Calculated properties

| compound | symmetry | method | remark | result |
|---|---|---|---|---|
| aluminum(100)/tetragonal molybdenum dioxide (101), coincidence cell 2 | - | r2SCAN+rVV10 | - | work of interfacial separation 2.29 J m-2; shortest nearest-neighbor distance across the interface 1.79 angstrom |
| SnSb2Te4 on HfS2 | - | HSE06 with r2SCAN's spin-orbit shift | unreliable, as it has next to no gap | calculated Eg(HfS2) 2.01 eV; calculated Eg(SnSb2Te4) 0.585 eV |
| Pnma GeSe(100) on Fm-3m TmN(100) | - | r2SCAN+rVV10 | - | work of interfacial separation 0.801 J m-2; shortest nearest-neighbor distance across the interface 1.92 angstrom; interface dipole potential step ΔV 1.23 eV |
| indium phosphide (001) with a hafnium carbide overlayer | - | r²SCAN | - | interfacial energy γ 0.664 J m-2 |
| silver subfluoride (01-11) contact on bismuth oxyselenide (101) | - | r2SCAN+rVV10 with HSE06 band edges | this method failed a lab check: a barrier's change between two metals on one substrate | electron barrier height -0.0570 eV; hole barrier height 1.01 eV |
| 2D heterostructure yttrium oxybromide/MoSi2N4 | - | r2SCAN+rVV10 with HSE06 band edges | this method failed a lab check: barrier for holes | valence-band edge of MoSi2N4 above that of YOBr 2.08 eV |
| Zr6CoBi2 | P-62m | r²SCAN | - | formation energy per atom -0.4 eV atom⁻¹ |
| Fm-3m Au(111) on Fd-3m MgIn2S4(100) | - | r2SCAN+rVV10 with HSE06 band edges | this method failed a lab check: a barrier's change between two metals on one substrate | electron barrier height 0.483 eV; hole barrier height 2.24 eV |
| gallium antimonide (110)/silicon disulfide (010) interface | - | r2SCAN+rVV10 with HSE06 band edges | - | valence-band edge of GaSb above that of SiS2 2.43 eV; conduction-band edge of GaSb above that of SiS2 -0.837 eV |
| AgScSe2(10-10)/tellurium dioxide (110), coincidence cell 3 | - | r2SCAN+rVV10 | - | work of interfacial separation 1.13 J m-2; shortest nearest-neighbor distance across the interface 1.96 angstrom; interface dipole potential step ΔV 1.49 eV |
| CoPt(101) contact on lanthanum oxyorthosilicate (010) | - | r2SCAN+rVV10 with HSE06 band edges | this method failed a lab check: a barrier's change between two metals on one substrate | electron barrier height 3.01 eV; hole barrier height 3.23 eV |
| trigonal germanium dioxide (10-10)/magnesium cyanamide (01-12) interface | - | r2SCAN+rVV10 with HSE06 band edges | - | valence-band edge of GeO2 above that of MgCN2 -1.92 eV; conduction-band edge of GeO2 above that of MgCN2 -1.51 eV |